Q: What does BEEF-vdW give for La₆In₂C in #225?
A: The N(E) within ~0.4 eV of E_F is 1.091 states/eV per atom.

Task: estimate the LAK result for W₂Mo₄AlGa in #47.
Answer: N(E) within ~0.4 eV of E_F 0.397 states/eV per atom

Q: What does DFT-LDA give for an yttrium dopant on a hafnium site (Y_Hf) in HfZrZn₄ in #216 (1 in 4)?
A: The ΔE_sub is -0.09 eV.

Q: What does PET-OMAD-S (machine-learned potential) give for LaIr2GeSi in I4mm?
A: The Hill-averaged shear modulus G_H is 92.58 GPa, the VRH-averaged elastic modulus E is 229.8 GPa, the C11 is 275.7 GPa, the C12 is 117.7 GPa, the C13 is 87.22 GPa and the C33 is 213.1 GPa.